CuCl, (110) slab, about 9 Å thick, with Br for the outermost Cl; PBEsol; calculated band-gap energy 1.07 eV
Ti2O3 (0001) surface (R-3c), 9.2 Å film; PBE; calculated band-gap energy 0.00 eV [measured: bulk Ti2O3 (corundum, R-3c): band gap 0.2 eV (approximate, semiconducting phase below 390 K)]
orthorhombic tridymite (SiO2) (C2221); PBE; calculated band-gap energy 5.52 eV [measured: SiO2 (phase not stated): band gap 9.0 eV (300 K)]
Sr2ScTaO6 (P4/mmm); PBEsol; calculated band-gap energy 1.32 eV
Ti3CN2 (001) surface (Immm), 13.5 Å film; PBEsol; calculated band-gap energy 0.00 eV
siderite (FeCO3) (R-3c); PBE; calculated band-gap energy 0.00 eV
PbTiCl3I3 (P3), sheet, 2 layers; PBE; calculated band-gap energy 1.06 eV
GeSc2Se2Te2 (100) surface (Imm2), 8.5 Å film; PW91; calculated band-gap energy 0.57 eV
SiTe2 (110) surface (I-42d), 11.1 Å film; PBE0@PBE; calculated band-gap energy 2.29 eV
AlN (110) surface (F-43m), 20.1 Å film; revPBE+D3(BJ); calculated band-gap energy 2.84 eV [measured: bulk AlN (zincblende, F-43m): band gap 5.4 eV (0 K)]
Al, (110) slab, about 10 Å thick, with Co for the outermost Al; LDA; calculated band-gap energy 0.00 eV
HfZrW2O10 (P1); HSE06@PBE; calculated band-gap energy 3.88 eV